{"formula": "Ba2UO2(PO4)2", "sg": "P-1", "xc": "DFT-HSE06", "calculated minimum direct band gap [eV]": 4.23, "calculated electronic band gap E_g with SOC included [eV]": 3.99, "calculated E_g^dir (with SOC) [eV]": 4.00}
{"formula": "SnPt7P2", "sg": "I4/mmm, #139", "xc": "DFT-r2SCAN", "density of states at the Fermi level with spin-orbit coupling [per eV per atom]": 0.30}
{"formula": "SbS2", "sg": "C2/m, #12", "xc": "r2SCAN+rVV10", "occupation n_5s per Sb atom": 1.9, "VBM-referenced center of mass of the occupied Sb 5s partial DOS [eV]": -8.35, "occupation n_5p per Sb atom": 2.4, "occupation n_3p per S atom": 4.4, "VBM-referenced center of mass of the occupied S 3p partial DOS [eV]": -3.26}
{"formula": "SnNdCsS4", "sg": "P21/m, #11", "xc": "r2SCAN+rVV10", "hole effective mass along [010] [m0]": 0.40, "m_h at 2° to [100] [m0]": 8.6, "hole mass 2° off the ab-plane normal [m0]": 27}
{"formula": "Ga2Ir4SrGe4", "sg": "I-42m, #121", "xc": "DFT-r2SCAN", "occupation n_5d per Ir atom": 8.1, "VBM-referenced center of mass of the occupied Ir 5d partial DOS [eV]": -3.09, "occupation n_4s per Ga atom": 1.3, "VBM-referenced center of mass of the occupied Ga 4s partial DOS [eV]": -6.14, "occupation n_4p per Ga atom": 2.0, "VBM-referenced center of mass of the occupied Ga 4p partial DOS [eV]": -3.51}
{"formula": "SnPtSc", "sg": "P-62m, #189", "xc": "DFT-r2SCAN", "remark": "metallic, and in good metals electrons carry most of the heat", "bulk-to-shear modulus ratio": 2.52, "longitudinal acoustic velocity [km/s]": 4.42, "shear wave velocity [km/s]": 2.25, "average sound speed v_avg [km/s]": 2.52, "Debye temperature θ_D [K]": 279, "minimum phonon thermal conductivity [W/(m·K)]": 0.69}
{"formula": "BaSr4Ca8", "sg": "C2/m", "xc": "DFT-r2SCAN", "bulk elastic modulus [GPa]": 14}
{"formula": "V5Ti3MgO16", "sg": "P1, #1", "xc": "r2SCAN+U", "fully spin-polarised energy range at the top of the valence band [eV]": 2.08, "width of the fully spin-polarized energy window above the CBM [eV]": 0.61}
{"formula": "AuRh2La4", "sg": "I-42d, #122", "xc": "DFT-r2SCAN", "Drude plasma frequency [eV]": 1.92, "v_F,rms [×10⁵ m/s]": 1.98, "figure of merit ρ_0λ [×10⁻¹⁶ Ω m²]": 29.6, "minimum plasma frequency [eV]": 1.82, "ħω_p (max) [eV]": 1.97, "ρλ product along the best axis [×10⁻¹⁶ Ω m²]": 28.0}
{"formula": "C3H6BiI2NS2", "sg": "C2/c, #15", "xc": "r2SCAN+rVV10", "stiffness matrix element C11 [GPa]": 15.0, "stiffness matrix element C12 [GPa]": 8.1, "stiffness matrix element C13 [GPa]": 6.3, "stiffness matrix element C22 [GPa]": 28.4, "stiffness matrix element C23 [GPa]": 8.2, "stiffness matrix element C33 [GPa]": 17.4}
{"formula": "Ag2GeP2", "sg": "I-42d, #122", "xc": "DFT-r2SCAN", "L* (CIELAB colour)": 74, "color coordinate a*": -3, "b* coordinate in CIELAB colour space": -1, "metric chroma C*_ab": 4}
{"formula": "NbLaSr2N4", "sg": "Pmn21, #31", "xc": "DFT-r2SCAN", "a-axis hole effective mass [m0]": 1.3, "hole effective mass along the c axis [m0]": 2.2, "hole effective mass along [010] [m0]": 32}
{"formula": "TlH2I", "sg": "Pmmn", "xc": "r2SCAN+rVV10", "hole density-of-states effective mass [m0]": 3.0, "effective density of states in the valence band at 300 K [cm⁻³]": 1.3e+20, "energy separation between the two highest valence bands [eV]": 0.00}
{"formula": "NiCaLi2F6", "sg": "R3, #146", "xc": "r2SCAN+U", "fully spin-polarised energy range at the top of the valence band [eV]": 0.20, "width of the fully spin-polarized energy window above the CBM [eV]": 1.03}
{"formula": "NbRb3S4", "sg": "Pnma, #62", "xc": "r2SCAN+rVV10", "bulk elastic modulus [GPa]": 20}
{"formula": "AgK2GeBr5", "sg": "Cmc21, #36", "xc": "r2SCAN+rVV10", "EFG tensor eigenvalue V_zz for Ag [×10²¹ V/m²]": 12.2, "η of the EFG at Ag": 0.37, "EFG tensor eigenvalue V_zz for Ge [×10²¹ V/m²]": -4.75, "η of the EFG at Ge": 0.25, "absolute value of eQV_zz/h at the germanium nucleus [MHz]": 22.5, "highest zero-field quadrupole resonance frequency of the Ge nuclei [MHz]": 3.73}
{"formula": "CsCu2I3", "sg": "Cmcm", "xc": "r2SCAN+rVV10", "a-axis hole effective mass [m0]": 1.1, "hole effective mass along the c axis [m0]": 1.6, "hole effective mass along [010] [m0]": 1.8}
{"formula": "PdY8Te4Se3", "sg": "R-3m, #166", "xc": "r2SCAN+rVV10", "ρλ along the worst axis [×10⁻¹⁶ Ω m²]": 41.8}
{"formula": "Al3GaNi2", "sg": "P-4m2, #115", "xc": "DFT-r2SCAN", "hyperbolic bandwidth [eV]": 0.00, "average interband ε₂ between 800 and 2500 nm": 19}
{"formula": "Co2CrTi", "sg": "P4/mmm, #123", "xc": "DFT-r2SCAN", "spontaneous magnetization [T]": 0.96, "Fermi-level spin polarization [%]": 61}
{"formula": "MnMoAs", "sg": "F-43m, #216", "xc": "DFT-r2SCAN", "average volume per atom [Å³/atom]": 14.7}
{"formula": "In5I5Br", "sg": "C2/m, #12", "xc": "r2SCAN+rVV10", "ρλ along the worst axis [×10⁻¹⁶ Ω m²]": 233}
{"formula": "Na3AlS3O12", "sg": "R-3, #148", "xc": "DFT-r2SCAN", "shortest S–O distance [Å]": 1.45, "shortest Al–O distance [Å]": 1.87, "shortest Na–O distance [Å]": 2.30}
{"formula": "Ga8Au3Ca3", "sg": "C2/m, #12", "xc": "DFT-r2SCAN", "Ca 3d projected DOS at the Fermi level (states/eV per Ca atom)": 0.25, "Au 5d projected DOS at the Fermi level (states/eV per Au atom)": 0.080, "Ga 4s projected DOS at the Fermi level (states/eV per Ga atom)": 0.055, "Ga 4p projected DOS at the Fermi level (states/eV per Ga atom)": 0.25}
{"formula": "ScMg6Zn6", "sg": "Immm", "xc": "DFT-r2SCAN", "bare Drude plasma energy [eV]": 4.83, "smallest principal Drude plasma energy ħω_p [eV]": 4.05, "position of the lowest plasmon resonance [eV]": 12.15, "plasmonic quality factor −ε_1/ε_2 at 633 nm": 0.66, "solar absorptance of an opaque sample [%]": 26, "visible light transmission (VLT) through a 10 nm film [%]": 13}
{"formula": "Sr2Ba", "sg": "Cmcm, #63", "xc": "DFT-r2SCAN", "magnetization M [μB/atom]": 0.03}
{"formula": "ScCs2Te3", "sg": "Cmcm, #63", "xc": "r2SCAN+rVV10", "E_f [eV/atom]": -1.31}
{"formula": "half-Heusler SnIrTi", "xc": "DFT-r2SCAN", "bulk elastic modulus [GPa]": 157}
{"formula": "HfCu2Se2S", "sg": "C2/m, #12", "xc": "r2SCAN shifted to the HSE06 gap", "zero-frequency electronic refractive index": 2.95, "high-frequency dielectric constant": 8.71, "real part of the complex refractive index at 589 nm": 3.41, "Δn (long-wavelength limit)": 0.130, "Δn at 589 nm": 0.313, "direct-transition absorption onset at α = 1 × 10⁴ cm⁻¹ [eV]": 1.70}
{"formula": "Ni5Te2O12", "sg": "C2, #5", "xc": "r2SCAN+U", "mean atoms-in-molecules (AIM) charge on Ni [e]": 1.39, "mean atoms-in-molecules (AIM) charge on Te [e]": 3.36, "mean atoms-in-molecules (AIM) charge on O [e]": -1.14}
{"formula": "Li5Na3Cl8", "sg": "R-3m, #166", "xc": "DFT-r2SCAN", "conduction-band effective mass [m0]": 0.46}
{"formula": "Hf3Rh5", "sg": "Cmmm", "xc": "DFT-r2SCAN", "bare Drude plasma energy [eV]": 3.42, "smallest principal Drude plasma energy ħω_p [eV]": 3.30, "position of the lowest plasmon resonance [eV]": 10.79, "solar absorptance of an opaque sample [%]": 44, "visible light transmission (VLT) through a 10 nm film [%]": 23, "hyperbolic bandwidth [eV]": 0.00}